Computed values

* CrNi$_{3}$ (space group I4/mmm, #139): PBEsol+DMFT largest paramagnetic-state d-shell local moment at long times 1.622 Bohr magnetons, largest instantaneous d-electron local moment 2.587 Bohr magnetons, quasiparticle mass renormalization 2.595
* Co$_{2}$FePt$_{5}$ (space group Cmmm, #65): PBEsol+DMFT largest paramagnetic-state d-shell local moment at long times 2.742 Bohr magnetons, largest instantaneous d-electron local moment 2.916 Bohr magnetons
* CGaNbZr (space group P$\bar{6}$m2, #187), P$\bar{6}$m2-type order, 33% pairs of dissimilar atoms: PBEsol+DMFT largest paramagnetic-state d-shell local moment at long times 0.000 Bohr magnetons, largest instantaneous d-electron local moment 1.696 Bohr magnetons, quasiparticle mass renormalization 1.037
* ZrCo5 (space group P6/mmm): PBEsol+DMFT largest paramagnetic-state d-shell local moment at long times 0.551 Bohr magnetons, largest instantaneous d-electron local moment 1.529 Bohr magnetons, quasiparticle mass renormalization 1.874
* NbReS$_{4}$ (space group R3m, #160): PBEsol+DMFT largest paramagnetic-state d-shell local moment at long times 0.183 Bohr magnetons, largest instantaneous d-electron local moment 1.693 Bohr magnetons, quasiparticle mass renormalization 1.059
* MoSe$_{2}$Te$_{6}$W$_{3}$ (space group P3m1, #156): PBEsol+DMFT largest paramagnetic-state d-shell local moment at long times 0.020 Bohr magnetons, largest instantaneous d-electron local moment 1.776 Bohr magnetons
* S$_{8}$Sn$_{2}$TiV (space group P$\bar{3}$m1, #164), biaxially strained by -3.6% in the (0001) plane, cell otherwise fixed: PBEsol+DMFT largest paramagnetic-state d-shell local moment at long times 0.767 Bohr magnetons, largest instantaneous d-electron local moment 1.894 Bohr magnetons, quasiparticle mass renormalization 1.685
* L12 TiPd3 (space group Pm-3m), -3% biaxial strain in the (111) plane: PBEsol+DMFT largest paramagnetic-state d-shell local moment at long times 0.170 Bohr magnetons, largest instantaneous d-electron local moment 1.598 Bohr magnetons, quasiparticle mass renormalization 1.205
* Sc3RhCu2Al3 (space group P-62m): PBEsol+DMFT largest paramagnetic-state d-shell local moment at long times 0.035 Bohr magnetons, largest instantaneous d-electron local moment 1.098 Bohr magnetons, quasiparticle mass renormalization 1.007
* NbO$_{6}$Pb$_{2}$Ta (space group P4/mmm, #123), at a pressure of 8 GPa: PBEsol+DMFT largest paramagnetic-state d-shell local moment at long times 0.211 Bohr magnetons, largest instantaneous d-electron local moment 1.512 Bohr magnetons, quasiparticle mass renormalization 1.129
* C$_{3}$Hf$_{2}$Mo$_{2}$ (space group R$\bar{3}$m, #166): PBEsol+DMFT largest paramagnetic-state d-shell local moment at long times 0.083 Bohr magnetons, largest instantaneous d-electron local moment 1.735 Bohr magnetons, quasiparticle mass renormalization 1.044
* Fe$_{2}$Ni$_{3}$V (space group P4/mmm, #123), under biaxial strain of +0.8% in the (001) plane: PBEsol+DMFT largest paramagnetic-state d-shell local moment at long times 2.146 Bohr magnetons, largest instantaneous d-electron local moment 2.540 Bohr magnetons
* CrSe$_{4}$Te$_{2}$W$_{2}$ (space group P3m1, #156), at a pressure of 8 GPa: PBEsol+DMFT largest paramagnetic-state d-shell local moment at long times 0.087 Bohr magnetons, largest instantaneous d-electron local moment 2.056 Bohr magnetons
* Co$_{5}$P$_{2}$Y$_{2}$ (space group P4/mmm, #123), under biaxial strain of +1.5% in the (001) plane: PBEsol+DMFT largest paramagnetic-state d-shell local moment at long times 0.527 Bohr magnetons, largest instantaneous d-electron local moment 1.481 Bohr magnetons, quasiparticle mass renormalization 1.632
* Ag$_{2}$Sc$_{6}$TiV$_{3}$ (space group I4mm, #107): PBEsol+DMFT (remark: not the ground state) largest paramagnetic-state d-shell local moment at long times 3.079 Bohr magnetons, largest instantaneous d-electron local moment 3.320 Bohr magnetons
* Fe3Ir (space group P63/mmc): PBEsol+DMFT largest paramagnetic-state d-shell local moment at long times 0.454 Bohr magnetons, largest instantaneous d-electron local moment 1.908 Bohr magnetons, quasiparticle mass renormalization 1.571
* Fe$_{7}$Ge$_{6}$Zr$_{4}$ (space group Im$\bar{3}$m, #229), under biaxial strain of +4.5% in the (001) plane: PBEsol+DMFT largest paramagnetic-state d-shell local moment at long times 1.388 Bohr magnetons, largest instantaneous d-electron local moment 2.150 Bohr magnetons, quasiparticle mass renormalization 2.915
* AlNi$_{5}$Se$_{2}$ (space group I4/mmm, #139), under biaxial strain of +2.25% in the (001) plane: PBEsol+DMFT largest paramagnetic-state d-shell local moment at long times 0.093 Bohr magnetons, largest instantaneous d-electron local moment 1.020 Bohr magnetons, quasiparticle mass renormalization 1.424
* C$_{3}$N$_{2}$Ti$_{3}$V$_{2}$ (space group I4/mmm, #139), fixed Hf$_{3}$V$_{2}$C$_{3}$N$_{2}$ cell: PBEsol+DMFT largest paramagnetic-state d-shell local moment at long times 0.281 Bohr magnetons, largest instantaneous d-electron local moment 1.801 Bohr magnetons, quasiparticle mass renormalization 1.278
* In2CuTiS4 (space group Amm2), on the lattice of In2CuMnS4: PBEsol+DMFT largest paramagnetic-state d-shell local moment at long times 0.502 Bohr magnetons, largest instantaneous d-electron local moment 1.579 Bohr magnetons, quasiparticle mass renormalization 1.365
* AgMg$_{4}$Ni$_{2}$Rh (space group R$\bar{3}$m, #166): PBEsol+DMFT largest paramagnetic-state d-shell local moment at long times 0.090 Bohr magnetons, largest instantaneous d-electron local moment 0.922 Bohr magnetons, quasiparticle mass renormalization 1.216
* Al$_{4}$IrLu$_{2}$Ni (space group Amm2, #38): PBEsol+DMFT largest paramagnetic-state d-shell local moment at long times 0.039 Bohr magnetons, largest instantaneous d-electron local moment 0.980 Bohr magnetons, quasiparticle mass renormalization 1.025
* LuV$_{2}$ (space group P6/mmm, #191): PBEsol+DMFT largest paramagnetic-state d-shell local moment at long times 0.397 Bohr magnetons, largest instantaneous d-electron local moment 2.009 Bohr magnetons, quasiparticle mass renormalization 1.394
* AgCrP$_{2}$S$_{6}$ (silver chromium thiophosphate) (space group P2/c, #13), uniaxial strain ∥ [001]: +1.2%: PBEsol+DMFT (remark: not the ground state) largest paramagnetic-state d-shell local moment at long times 3.155 Bohr magnetons, largest instantaneous d-electron local moment 3.360 Bohr magnetons
* FePt$_{4}$Zr (space group F$\bar{4}$3m, #216): PBEsol+DMFT largest paramagnetic-state d-shell local moment at long times 2.901 Bohr magnetons, largest instantaneous d-electron local moment 2.963 Bohr magnetons
* AlNb$_{3}$TiW$_{3}$ (space group R3, #146): PBEsol+DMFT largest paramagnetic-state d-shell local moment at long times 0.066 Bohr magnetons, largest instantaneous d-electron local moment 1.727 Bohr magnetons, quasiparticle mass renormalization 1.061
* Ba$_{2}$CuNi$_{3}$P$_{8}$ (space group P$\bar{4}$m2, #115), uniaxial strain ∥ [110]: -2.4%: PBEsol+DMFT largest paramagnetic-state d-shell local moment at long times 0.050 Bohr magnetons, largest instantaneous d-electron local moment 0.976 Bohr magnetons, quasiparticle mass renormalization 1.123
* Al$_{5}$FeY$_{3}$ (space group P$\bar{6}$2m, #189): PBEsol+DMFT (remark: not the ground state) largest paramagnetic-state d-shell local moment at long times 1.411 Bohr magnetons, largest instantaneous d-electron local moment 2.086 Bohr magnetons, quasiparticle mass renormalization 2.091
* CoNi$_{3}$ (space group P6$_{3}$/mmc, #194), under biaxial strain of -2.4% in the (0001) plane: PBEsol+DMFT largest paramagnetic-state d-shell local moment at long times 1.139 Bohr magnetons, largest instantaneous d-electron local moment 1.693 Bohr magnetons, quasiparticle mass renormalization 2.393
* Zr3Co3Zn2Hg (space group Amm2), Amm2 order with 33% unlike pairs: PBEsol+DMFT largest paramagnetic-state d-shell local moment at long times 0.304 Bohr magnetons, largest instantaneous d-electron local moment 1.433 Bohr magnetons, quasiparticle mass renormalization 1.306
* TiS (titanium monosulfide) (space group P6$_{3}$/mmc, #194): PBEsol+DMFT largest paramagnetic-state d-shell local moment at long times 0.209 Bohr magnetons, largest instantaneous d-electron local moment 1.622 Bohr magnetons, quasiparticle mass renormalization 1.289
* CoFeGeMo (space group F$\bar{4}$3m, #216): PBEsol+DMFT largest paramagnetic-state d-shell local moment at long times 1.212 Bohr magnetons, largest instantaneous d-electron local moment 1.992 Bohr magnetons